r2SCAN's bands fitted to HSE06's (with spin-orbit coupling) predicts that zirconium tin oxide (ZrSnO3) (R-3) has a HSE06+SOC band gap of the bands used of 2.92 eV.
r2SCAN's bands fitted to HSE06's (with spin-orbit coupling) gives HfSnS3 (Pnma) a HSE06+SOC band gap of the bands used of 1.41 eV.
r2SCAN's bands fitted to HSE06's (with spin-orbit coupling) predicts that MgSnAsP (Cc) (temperature: 600, bands: hse06, carriers: electrons, doping: 19) has a HSE06+SOC band gap of the bands used of 1.69 eV.
r2SCAN's bands fitted to HSE06's (with spin-orbit coupling) predicts that ScGe3Te6 (P-1) (temperature: 600, bands: hse06, carriers: holes, doping: 19) has a HSE06+SOC band gap of the bands used of 0.85 eV.
r2SCAN's bands fitted to HSE06's (with spin-orbit coupling) gives sodium gold phosphide (Na2AuP) (Cmcm) a HSE06+SOC band gap of the bands used of 0.67 eV.
r2SCAN's bands fitted to HSE06's (with spin-orbit coupling) gives ordered CdTe0.5S0.5 (R3m) a HSE06+SOC band gap of the bands used of 0.63 eV.
r2SCAN's bands fitted to HSE06's (with spin-orbit coupling) predicts that 2H-LiNbSe2 has a HSE06+SOC band gap of the bands used of 1.00 eV.
r2SCAN's bands fitted to HSE06's (with spin-orbit coupling) predicts that MgCdSeS (Pna21) (temperature: 600, bands: hse06, carriers: electrons, doping: 19) has a HSE06+SOC band gap of the bands used of 2.82 eV.
r2SCAN's bands fitted to HSE06's (with spin-orbit coupling) predicts that zirconium tin telluride (ZrSnTe4) (Cmc21) has a HSE06+SOC band gap of the bands used of 0.31 eV.
r2SCAN's bands fitted to HSE06's (with spin-orbit coupling) gives magnesium aluminum telluride (MgAl2Te4) (I-4) a HSE06+SOC band gap of the bands used of 2.67 eV.
r2SCAN's bands fitted to HSE06's (with spin-orbit coupling) predicts that calcium zinc oxide (CaZn2O3) (Cmc21) has a HSE06+SOC band gap of the bands used of 3.46 eV.
r2SCAN's bands fitted to HSE06's (with spin-orbit coupling) gives bismuth sulfide (Bi2S3) (Pnma) a HSE06+SOC band gap of the bands used of 1.38 eV.
r2SCAN's bands fitted to HSE06's (with spin-orbit coupling) predicts that ordered Cd0.8Zn0.2Se (R3m) has a HSE06+SOC band gap of the bands used of 1.50 eV.
r2SCAN's bands fitted to HSE06's (with spin-orbit coupling) predicts that lithium copper indium selenide (LiCuIn2Se4) (I-4) has a HSE06+SOC band gap of the bands used of 1.46 eV.
r2SCAN's bands fitted to HSE06's (with spin-orbit coupling) predicts that zinc indium telluride (ZnIn2Te4) (I-4) (temperature: 600, bands: hse06, carriers: holes, doping: 19) has a HSE06+SOC band gap of the bands used of 1.41 eV.
r2SCAN's bands fitted to HSE06's (with spin-orbit coupling) predicts that alpha-GeSe (Pnma) (temperature: 600, bands: hse06, carriers: holes, doping: 19) has a HSE06+SOC band gap of the bands used of 0.91 eV.